First-principles data

Compound; Case; Theory; Remark; Result
elementary step Al(CH3)2F* → Al(CH3)2* + F* at the Al/Ru-terminated (110) surface of RuAl; -; RPBE//rev-vdW-DF2; -; "Ea from the adsorbed reactant 0.72 eV; TS energy vs. gas-phase reactant -0.09 eV"
the reaction Al(acac)(CH3)* → Al(CH3)* + acac* on Al-terminated Ni2Al3(10-11); acac: acetylacetonate; rev-vdW-DF2; "this method missed its lab check; the barrier may be too low, as DFT didn't follow the whole path; DFT didn't follow the whole path"; Ea from the adsorbed reactant 1.01 eV
cleavage of chlorine from surface-bound NiCl2, with NiCl and Cl both staying adsorbed, on NiAl(100) terminated by aluminum; -; RPBE//rev-vdW-DF2; it probably has a faster way to split; "Ea from the adsorbed reactant 0.15 eV; TS energy vs. gas-phase reactant -4.29 eV"
the reaction SiCl4* → SiCl3* + Cl* on Co/Si-terminated CoSi(100) precovered with 3.2 Me-amd per nm²; 1.56 nm² cell, Me-amd: N,N'-dimethylacetamidinate; optB88-vdW//rev-vdW-DF2; "the same calculation in rev-vdW-DF2 missed its lab check on clean surfaces' barriers; the layer has a lower arrangement that the search missed; the barrier may be too low, as DFT didn't follow the whole path; a lower path may have been missed"; Ea from the adsorbed reactant 0.34 eV
the reaction SiH3N(CH3)2* → N(CH3)2* + SiH3* on Si-terminated CoSi2(111) precovered with 3.6 N(CH3)2 per nm²; 1.12 nm² cell; RPBE//rev-vdW-DF2; "the barrier may be too high, as the path starts above the reactants' lowest state; the layer rearranges into a higher form than its reference, and a lower one may exist; the path may rise further; a lower path may have been missed; only an estimate, as no saddle converged; the reactant is unbound in this method, so this means little"; Ea from the adsorbed reactant 2.53 eV
the reaction Al(Me-amd)* → Al* + Me-amd* on Co(0001); Me-amd: N,N'-dimethylacetamidinate; RPBE//rev-vdW-DF2; -; Ea from the adsorbed reactant 1.96 eV
dissociation of adsorbed (CH3)3CNH2 into adsorbed CH3C(CH2)(CH3)NH2 and H on Ir(111) at an EtCp precoverage of 1.9 nm⁻²; slab area 1.61 × 10⁻¹⁴ cm² per cell; optB88-vdW//rev-vdW-DF2; the same calculation in rev-vdW-DF2 missed its lab check on clean surfaces' barriers; Ea from the adsorbed reactant 1.05 eV
the reaction RhCp(CO)2* → Rh(CO)2* + (Cp)* on Rh(211) precovered with 1.7 (Cp) per nm²; 1.78 nm² cell; optB88-vdW//rev-vdW-DF2; "the same calculation in rev-vdW-DF2 missed its lab check on clean surfaces' barriers; the layer rearranges into a higher form than its reference, and a lower one may exist; an adsorbate's ring lies on the surface, and has nearly left its metal; the search may have missed a lower arrangement of the layer"; Ea from the adsorbed reactant 0.43 eV
Cp loss from adsorbed molybdenocene dihydride, MoH2Cp2* → MoH2(Cp)* + (Cp)*, on O-precovered Mo(110) (6.8 O per nm²); slab area 1.75 × 10⁻¹⁴ cm² per cell; optB88-vdW//rev-vdW-DF2; "the same calculation in rev-vdW-DF2 missed its lab check on clean surfaces' barriers; an adsorbate's ring lies on the surface, and has nearly left its metal"; Ea from the adsorbed reactant 0.26 eV
adsorbed CH3OH → adsorbed CH3O + adsorbed H on Ru(10-15) bearing 2.4 Me-amd ligands per nm²; 1.69 nm² cell, Me-amd: N,N'-dimethylacetamidinate; optB88-vdW//rev-vdW-DF2; the same calculation in rev-vdW-DF2 missed its lab check on clean surfaces' barriers; "Ea from the adsorbed reactant 0.66 eV; reverse barrier height, Eb,rev, from products at infinite separation on the surface 1.02 eV"
cyclo[C(CH3)(SiCl2)CHCHCHCH]* splitting into cyclo[C(CH3)(SiCl)CHCHCHCH]* and Cl* on Si-terminated HfSi(210) (lattice axes b < c < a); -; r2SCAN+rVV10//rev-vdW-DF2; the same calculation in rev-vdW-DF2 missed its lab check; Ea from the adsorbed reactant 0.10 eV
CHNH2* → CHNH* + H* on Al/Cu-terminated η2-CuAl(001) (axes b < c < a); -; rev-vdW-DF2; this method missed its lab check; Ea from the adsorbed reactant 0.98 eV
SiH4* → SiH3* + H* on O-precovered, Si-terminated tetragonal WSi2(112) (14.5 O/nm²); slab area 1.24 × 10⁻¹⁴ cm² per cell; optB88-vdW//rev-vdW-DF2; "the same calculation in rev-vdW-DF2 missed its lab check on clean surfaces' barriers; the surface itself rearranges; the layer has a lower arrangement that the search missed; the barrier may be too high, as the path starts above the reactants' lowest state; the layer rearranges into a higher form than its reference, and a lower one may exist; may include a further rebuilding of the surface"; Ea from the adsorbed reactant 2.37 eV
reaction Ti(CH3)2Cp2* → Ti(CH2)(CH3)Cp2* + H* on Si-terminated C54-TiSi2(111) precovered with 17.6 Ti per nm²; slab area 1.82 × 10⁻¹⁴ cm² per cell; r2SCAN+rVV10//rev-vdW-DF2; "the same calculation in rev-vdW-DF2 missed its lab check on clean surfaces' barriers; the program warned about an electronic state; it may split as it lands"; Ea from the adsorbed reactant 0.29 eV
surface reaction Hf(NH2)Br3_ads → HfBr3_ads + NH2_ads at the Hf/N-terminated (100) surface of HfN; -; optB88-vdW//rev-vdW-DF2; the same calculation in rev-vdW-DF2 missed its lab check; Ea from the adsorbed reactant 1.47 eV
BHF2* → BHF* + F* on Pt(111); -; RPBE//rev-vdW-DF2; "only an estimate, as no saddle converged; further bonds break past the saddle; the top lies below the separated reactants or products"; "Ea from the adsorbed reactant 1.14 eV; TS energy vs. gas-phase reactant 1.19 eV"
the reaction CH2CCHNCH2* → CH2CCHNCH* + H* on Al/Cu-terminated θ-CuAl2(101); -; r2SCAN+rVV10//rev-vdW-DF2; the same calculation in rev-vdW-DF2 missed its lab check; "Ea from the adsorbed reactant 1.09 eV; TS energy vs. gas-phase reactant -1.87 eV"
the reaction HF* → F* + H* on Ru/Si-terminated CsCl-type RuSi(110) precovered with 14.4 F per nm²; 0.97 nm² cell; optB88-vdW//rev-vdW-DF2; "the same calculation in rev-vdW-DF2 missed its lab check on clean surfaces' barriers; the surface itself rearranges; the layer rearranges into a lower form than its reference; an adsorbed state may be short-lived; the layer has a lower arrangement that the search missed; counts from the reactant's rearranged layer; the search may have missed a lower arrangement of the layer; may include a further rebuilding of the surface; the layer is metastable"; Ea from the adsorbed reactant 1.59 eV
reaction cyclo[C(CH3)CHCCHCH]* → cyclo[C(CH2)CHCCHCH]* + H* on Al-terminated D023-ZrAl3(110); -; rev-vdW-DF2; this method missed its lab check; Ea from the adsorbed reactant 1.15 eV
the reaction MoF6* → MoF5* + F* on Si-terminated tetragonal MoSi2(112) precovered with 7.3 H per nm²; 1.24 nm² cell; RPBE//rev-vdW-DF2; "the layer rearranges into a higher form than its reference, and a lower one may exist; a ligand has nearly left the adsorbed molecule; the surface itself rearranges; the saddle is mainly another motion than the bond's breaking"; Ea from the adsorbed reactant 0.47 eV
the reaction CH3N(CH3)CH2CHN(CH3)CH3* → CH3N(CH3)CHCH2* + N(CH3)2* on Ni/Si-terminated NiSi(010) (axes b < a < c); -; rev-vdW-DF2; this method missed its lab check; Ea from the adsorbed reactant 1.33 eV
reaction Ti(N(CH3)2)2(NH2)(Cp)* → Ti(HN(CH3)2)(N(CH3)2)Cp(NH)* on N/Ti-terminated TiN(100); -; RPBE//rev-vdW-DF2; further bonds break past the saddle; Ea from the adsorbed reactant 1.24 eV